First-principles data

rock-salt ScSe in Fm-3m, I substituting for Se, 1 in 16 | r2SCAN meta-GGA | a: 5.499 Å | average nearest-neighbor distance at the 6-coordinate dopant site: 2.988 Å | lattice volume change on a per-atom basis: 2.090 %
SiO₂ in Cmc2₁, H_{O} defect (site 2 of 5), 1 in 16 | HSE06 hybrid DFT | a: 8.955 Å | lattice parameter b: 10.22 Å | unit cell dimension c: 8.791 Å | average nearest-neighbor distance at the 2-coordinate dopant site: 1.773 Å | lattice volume change on a per-atom basis: 2.165 %
HfTiNbPd in P4mm | r2SCAN meta-GGA | a: 3.267 Å | unit cell dimension c: 6.609 Å | calculated density: 10.02 g/cc | average nearest-neighbor distance: 2.810 Å | shortest nearest-neighbor distance: 2.787 Å
monoclinic BaCO₃ | HSE06 hybrid DFT | a: 4.563 Å | lattice parameter b: 5.292 Å | unit cell dimension c: 7.005 Å
CaTiF₆ in R3̄ | DFT (PBEsol) | a: 5.776 Å | unit cell dimension c: 14.28 Å
Mg₆ZnAl in P3m1 | r2SCAN meta-GGA | a: 6.162 Å | unit cell dimension c: 4.900 Å
WAl₅ in P6₃22, Re_{Al} defect (site 3 of 3), 1 in 30 | r2SCAN meta-GGA | a: 4.854 Å | unit cell dimension c: 8.876 Å | average nearest-neighbor distance at the 12-coordinate dopant site: 2.756 Å | lattice volume change on a per-atom basis: -0.267 %
Ba₂Zn₂AsSbF₂ in P4mm | r2SCAN meta-GGA | a: 4.335 Å | unit cell dimension c: 9.711 Å
MgAg2SnSe4 in I-42m, As substituting for Se, 5% As | r2SCAN meta-GGA | a: 5.910 Å | unit cell dimension c: 12.50 Å | average nearest-neighbor distance at the 4-coordinate dopant site: 2.559 Å | lattice volume change on a per-atom basis: -0.511 %
Ca₃Pd₈Au in Cm | r2SCAN meta-GGA | a: 9.275 Å | lattice parameter b: 5.355 Å | unit cell dimension c: 9.298 Å
NaZr₂VF₁₁ in C2/m, Mo_{V} defect, 1 in 4 | HSE06 hybrid DFT | a: 9.209 Å | lattice parameter b: 6.823 Å | unit cell dimension c: 7.820 Å | average nearest-neighbor distance at the 6-coordinate dopant site: 2.142 Å | lattice volume change on a per-atom basis: 0.737 %
La₃PdAl₃Si₂ in P31m | r2SCAN meta-GGA | a: 7.225 Å | unit cell dimension c: 4.446 Å
Sr3As2 in C2/m | r2SCAN meta-GGA | a: 7.568 Å | lattice parameter b: 14.60 Å | unit cell dimension c: 4.612 Å
Hf₂VCN₂ in P3m1, Ti_{Hf} defect (next to 6 N), 1 in 8 | r2SCAN meta-GGA (remark: doubtful: the cells may differ in a second way, such as a distortion that only some of them made, so their differences needn't come from the stated change) | a: 3.146 Å | unit cell dimension c: 7.527 Å | average nearest-neighbor distance at the 6-coordinate dopant site: 2.181 Å | lattice volume change on a per-atom basis: -1.633 %
TiMn₂Pt in P4/mmm | r2SCAN meta-GGA | a: 3.860 Å | unit cell dimension c: 3.962 Å
elpasolite Rb₂NaCuF₆, Zn_{Cu} defect, 1 in 4 | r2SCAN meta-GGA | a: 8.363 Å | average nearest-neighbor distance at the 6-coordinate dopant site: 1.949 Å | lattice volume change on a per-atom basis: 0.637 %